DFT results

When OH adsorbed on GaAs(100)-(2×2), ending in As-S pairs (coverage 0.78 per nm², intact) is calculated with r2SCAN+rVV10 (remark: a self-trapped state could be lower; the gap nearly closes, so it's sensitive to the cell and method; a bond of the surface opens), the shortest O-As bond length between adsorbate and surface is 1.87 angstrom and the largest-magnitude change in O-H bond length on adsorption (signed) is -0.009 angstrom.